Simulation summary

Hf2VN3 in P-3m1
functional: PBEsol
E_form: -1.67 eV per atom

Ta2NbSbO10 in Pm, +2% uniaxial strain along [100]
functional: PBE
longest center-to-vertex distance in the Ta coordination polyhedron: 2.243 Å
average Poisson strain: -0.268 %

LiLa4AuO8 in Cmmm, +4.5% uniaxial strain along [001], other dimensions held
functional: PET-OMat-S (machine-learned potential)
energy difference ΔE with respect to the unstrained lattice: 22.26 meV per atom
tension-positive uniaxial stress: 10.30 GPa

SrCu2O2 in I4_1/amd
functional: SevenNet-l3i5 (machine-learned potential)
volume per atom: 15.0 Å^3/atom